Calculated properties

crystal & symmetry & system & theory & remark & formation energy shift per percent of tensile biaxial (001) strain, q = -2, at EF = EV [meV/%] & slope of defect formation energy vs. tensile strain, uniaxial stress along [100], charge -2, Fermi level at the valence band edge [meV/%] \\
\hline
monoclinic hafnium oxide & P2_1/c & Ti–F complex (Ti_Hf–F_i), in its lowest form at each charge & DFT (r2SCAN) & the supercell may bias an open shell's anisotropy; not checked against measurements & 4 & -39 \\